First-principles data

| crystal | system | functional | remark | result |
|---|---|---|---|---|
| F/a-HfO2 at 6.7 F atoms nm⁻² | surface Hf atom (bonded to 5 O and F, and to C of the adsorbate; 3.3 Å below the adsorbate-free surface's top heavy atom) beside intact adsorbed AlMe3, adsorbate coverage of 0.84 per nm² | HSE06 ΔSCF on r²SCAN+rVV10 geometries | its lab check passed, but had no case like this; one small patch, and a learned potential made the glass; the surface is metastable, as it has a lower form; its calibration, in a metal, may not carry over; less sure for a transition metal in a compound | core-level Hf 4f7/2 binding energy (from the vacuum level of the adsorbate-free surface, calibrated to one measured line) 22.71 eV |
| low-cristobalite SiO2 (101) facet carrying trimethylsilyloxy groups at 2.4/nm² and OH at 2.4/nm² | O atom (in Cl2OS; bonded to S, and to Si of the surface) of reacted SOCl2 (turned into CH3Cl2OS (with CH3 from the slab, on Si)), adsorbate coverage of 0.61 per nm² | PBEsol ΔSCF on r²SCAN+rVV10 geometries | not checked against measurements; one of several forms of this termination; other products may be lower | core-level O 1s binding-energy shift (relative to O bonded to S in gaseous SOCl2) -2.59 eV |